First-principles data

## tetragonal (P42/nmc) ZrO<sub>2</sub> doped with 9.38 at.% Si (cation basis), relaxed lattice parameters and positions (zero stress), one Zr<sub>29</sub>Si<sub>3</sub>O<sub>64</sub> SQS, no configurational averaging
LDA results
remark: the same calculation in r2SCAN+rVV10 missed its lab check
energy relative to the antipolar Pbca phase: -111.7 meV per formula unit

## tetragonal (P42/nmc) ZrO2 with Ce on 37.5% of the cation sites, stress-free, one quasi-random Zr20Ce12O64 cell
r2SCAN+rVV10 results
remark: this method missed its lab check; the antipolar phase is strongly distorted
energy relative to the antipolar Pbca phase: -38.8 meV per formula unit